Mn3Ga2Al (Cmmm) by r²SCAN -> elastic constant (C11) 187 GPa, elastic constant (C12) 54.4 GPa, elastic constant (C13) 71.9 GPa, elastic constant (C22) 187 GPa, elastic constant (C23) 71.2 GPa, elastic constant (C33) 138 GPa
rubidium lithium manganese selenide (RbLiMnSe$_{2}$) (I$\bar{4}$m2, #119) by r2SCAN+rVV10 -> electron effective mass 1.60 m_e
intermetallic Ca$_{2}$AgAu$_{6}$ (P$\bar{3}$m1, #164) by r²SCAN -> states at Fermi level with spin-orbit coupling 0.48 per eV per atom
cesium potassium cadmium chloride (Cs$_{3}$KCd$_{2}$Cl$_{8}$) (P$\bar{3}$m1, #164) by r2SCAN with spin–orbit coupling -> valence spin splitting 0.00 meV, valence spin splitting coefficient α 0.00 eV Å, conduction spin splitting 0.00 meV, conduction spin splitting coefficient α 0.00 eV Å
intermetallic MnPdPt$_{2}$ (I4/mmm, #139) by r²SCAN -> unscreened plasma energy of free electrons 4.34 eV, least unscreened plasma energy over polarisations 3.35 eV, plasmonic quality −ε1/ε2 at 633 nm 0.27, sunlight absorbed by an opaque piece 32 %, daylight through a 10 nm film 15 %, width of hyperbolic range 0.00 eV
intermetallic BaMgIn$_{2}$Ga$_{2}$ (P$\bar{3}$m1, #164) by r²SCAN -> interband ε2 (3 eV) 10, interband ε2 (5 eV) 5.1
SrPTe$_{3}$ (P2$_{1}$/c, #14) by r2SCAN+rVV10 -> elastic constant (C11) 45.0 GPa, elastic constant (C12) 22.0 GPa, elastic constant (C13) 21.2 GPa, elastic constant (C22) 43.1 GPa, elastic constant (C23) 23.3 GPa, elastic constant (C33) 44.8 GPa
intermetallic Pt$_{4}$Au$_{5}$ (I4/mmm, #139) by r²SCAN -> shear modulus 33.0 GPa, Young's modulus 93.7 GPa, Poisson ratio 0.42, density 19.8 g/cm³, hydrostatic bulk modulus 198 GPa, universal anisotropy index 1.7
intermetallic ZrTa$_{8}$Nb$_{2}$ (C2/m, #12) by r²SCAN -> unscreened plasma energy of free electrons 6.25 eV, least unscreened plasma energy over polarisations 5.47 eV, lowest plasmon 21.15 eV, plasmonic quality −ε1/ε2 at 633 nm 0.63, sunlight absorbed by an opaque piece 31 %, daylight through a 10 nm film 41 %
titanium chromium platinum nitride (Ti$_{2}$CrPtN) (P4/mmm, #123) by r²SCAN -> states at Fermi level with spin-orbit coupling 0.52 per eV per atom, cohesive energy with spin-orbit coupling 5.66 eV/atom
C$_{10}$H$_{22}$Cl$_{6}$Ga$_{2}$Se$_{2}$ (P$\bar{1}$, #2) by r2SCAN+rVV10 -> elastic constant (C44) 7.9 GPa, elastic constant (C55) 4.9 GPa, elastic constant (C66) 7.5 GPa, elastic constant (C14) 1.1 GPa, elastic constant (C15) -2.6 GPa, elastic constant (C16) -3.1 GPa
Ca$_{5}$Ge$_{2}$As$_{6}$ (Pbam, #55) by r²SCAN -> band centre from the valence band top (filled shells, As 4p) -2.29 eV
titanium nickel carbide (Ti$_{7}$NiC$_{5}$) (Cmcm, #63) by r²SCAN -> formation energy -0.87 eV/atom
strontium rhodium platinum silicide (Sr$_{2}$RhPt$_{3}$Si$_{4}$) (P$\bar{4}$m2, #115) by r²SCAN -> states at Fermi level with spin-orbit coupling 0.45 per eV per atom
Ba3SiO (Pm-3m) by r2SCAN+rVV10 -> colour CIELAB (L*) 69, colour CIELAB (a*) -3, colour CIELAB (b*) 9, colour CIELAB (C*) 9
intermetallic YbAg$_{3}$Al$_{2}$ (Cmmm, #65) by r²SCAN -> interband ε2 (0.5 eV) 136, interband ε2 (0.75 eV) 49, interband ε2 (1 eV) 32, interband ε2 (1.25 eV) 21, interband ε2 (1.5 eV) 12, interband ε2 (2 eV) 11
GdCu5 (P6/mmm) by r²SCAN -> plasma frequency 5.37 eV, rms Fermi velocity 5.24 ×10⁵ m/s, resistivity times mean free path 9.86 ×10⁻¹⁶ Ω m², lowest plasma frequency 4.53 eV, highest plasma frequency 6.75 eV, resistivity times mean free path along best axis 6.81 ×10⁻¹⁶ Ω m²
Nb$_{3}$ICl$_{7}$ (P3m1, #156) by r2SCAN+rVV10 -> magnetic moment 0.00 μB/atom
yttrium thorium oxide (YTh$_{3}$O$_{8}$) (C2/m, #12) by r²SCAN -> net spin moment (with spin-orbit coupling) 0.99 μB per formula unit
Cs3Bi(AsO4)2 (P-3m1) by r²SCAN -> electron effective mass 0.47 m_e
cesium manganese sulfide (CsMn$_{5}$S$_{8}$) (P1, #1) by r²SCAN -> electron mass (at 7° from [011]) 0.51 m_e, electron mass (at 33° from [110]) 2.1 m_e, electron mass (at 25° from [1−11]) 4.4 m_e
Pu$_{2}$CePN$_{5}$ (I4/mcm, #140) by r²SCAN -> volume 12.9 Å³/atom
intermetallic ScAu$_{3}$Al$_{7}$ (R$\bar{3}$c, #167) by r²SCAN -> permittivity at 633 nm (ε1) 5.2, permittivity at 633 nm (ε2) 28
Mg$_{2}$NiSe$_{2}$O$_{6}$Cl$_{2}$ (C2/m, #12) by HSE -> calculated band gap 4.38 eV